Computed values

compound, symmetry, system, method, remark, work function [eV]
Ni2PAs, P-6m2, "(11-20) slab, 5.2 Å film", rVV10, -, 5.1
BiSbTe4, C2/m, "(010) surface, 6.9 Å film", r2SCAN meta-GGA, -, 4.7
KSb, P21/c, "(010) slab, 17.7 Å film", PBE+D3, -, 3.2
NiRu, R-3m, "(11-20) surface, 5.2 Å film", WC, -, 4.3
NiIrGe, P4/nmm, "(001) surface, 12.2 Å film", DFT (PBE), -, 4.9
AuInSe2, R3m, "atomically thin sheet, 3 layers", DFT-LDA, doubtful, 4.8
FeTi2S4, C2/m, "(001) slab, 5.0 Å film", DFT (PBE), doubtful, 5.2
orthorhombic nickel germanide, -, "(001) slab, 11.5 Å film", DFT (PBE), -, 4.4
VMnAlB2, Amm2, "(010) slab, 8.7 Å film", DFT (PBE), doubtful, 4.3
Ge2WCrTe6, R3, "sheet, 1 layer", PBE+D3(BJ), -, 4.5
YGa2, P6/mmm, "(11-20) slab, 8.5 Å film", DFT (PBEsol), -, 4.2
Sb2GaP2As, Cm, "atomically thin sheet, 2 layers", PBE+D3(BJ), doubtful, 4.0
ZnGeSb2, P-4m2, "atomically thin sheet, 1 layer", vdW-DF-cx, -, 4.3
YPtBi, F-43m, "(110) surface, 9.5 Å film", r2SCAN meta-GGA, -, 3.6
manganese aluminum germanide, -, "thin (100)-oriented layer, about 8 Å thick, with Fe for the outermost Mn", DFT (PBEsol), -, 4.6
PtPdGeSi, Pmn21, "(100) slab, 7.1 Å film", DFT-LDA, -, 4.8